First-principles data

Within rev-vdW-DF2, Pd substituting for Pt in free-standing monolayer 1T-PtSe₂ (remark: not checked against measurements) is found to have a formation energy when neutral (from fcc Pd and fcc Pt) of 0.39 eV.
Within HSE06 on r²SCAN geometries, an O atom (bonded to 2 In and 1 Ga; 2.99 Å from the defect) at interstitial H (charge -1; as a hydroxyl; nearest metals Ga at 2.3 Å, Zn at 2.6 Å, Ga at 2.7 Å, Ga at 3.0 Å and In at 3.6 Å) in low-density a-InGaZnO₄ (ρ = 5.24 g/cm³) (remark: such values missed their lab check; a learned potential made the glass; metals trap two of the electrons, and in HSE06 such forms are almost never as stable as charge +1) is found to have a C_Q (e²qQ/h) of ¹⁷O of 4.57 MHz.